{"formula": "Cr9Te", "sg": "P-3m1", "xc": "r²SCAN+rVV10", "volume [Å³ per atom]": 15.1}
{"formula": "FeCrMoO6", "sg": "P21/c", "xc": "r²SCAN+U", "volume [Å³ per atom]": 10.6}
{"formula": "triclinic Ba4ZrN4", "sg": "P-1", "xc": "r2SCAN", "volume [Å³ per atom]": 22.6}
{"formula": "monoclinic HoCu2O4", "sg": "C2/c", "xc": "HSE06", "volume [Å³ per atom]": 10.7}